Computed values

With DFT-PBE, we obtain for Rh2SbSe8 (P-1) (remark: doubtful: the cell and its end members may not have kept one structure) a Rh3Se8–Sb3Se8 mixing energy (R-3 endmembers as reference) of 28.69 meV atom⁻¹.

Calculations on RhSb2Se8 (P-1) with DFT-PBEsol (remark: doubtful: the cell and its end members may not have kept one structure) yield a Rh3Se8–Sb3Se8 mixing energy (R-3 endmembers as reference) of 21.86 meV atom⁻¹.